We ran DFT-HSE06 on a sheet of Si$_{2}$Te (Cmcm) (1-layer) (remark: doubtful) and found that its theoretical smallest direct gap is 0.288 eV.